Simulation summary

Within HISS, an O vacancy with added N near the interface of monoclinic HfO2(001) on amorphous SiO2 (5.9 Å into the monoclinic HfO2 from interface 1) (remark: one site in one model; a nearby site is lower; a lower state of another sort isn't counted; not checked against measurements) is found to have a binding energy (positive if bound) relative to a free N atom (Fermi level at the VBM of monoclinic HfO2) of 5.63 eV.